Computed values

According to r2SCAN+rVV10, a surface Y atom (bonded to 5 O, and to N of the adsorbate; 1.3 Å below the adsorbate-free surface's top heavy atom; one of 2 alike) beside the adsorbed product of the step O-H* + Ti(NMe2)4 → O-Ti(NMe2)3* + HNMe2 on bixbyite-phase Y2O3(111) after hydroxylation, with 3.1 OH/nm² in bridging positions (areal coverage of 0.52 per square nanometer) (remark: the product may have lower forms) has a minimum Y–O bond length of 2.19 Å, a max. Y-O bond distance of 2.33 Å and an Y–N bond length to the adsorbate of 2.68 Å.